Within r²SCAN, La$_2$Zn$_2$N$_3$ (C2/m) is found to have a small-sphere absorption in water over the 400–700 nm range of 8.6 μm²/μm³ and a small-sphere absorption in water over the 700–1350 nm range of 9.1 μm²/μm³.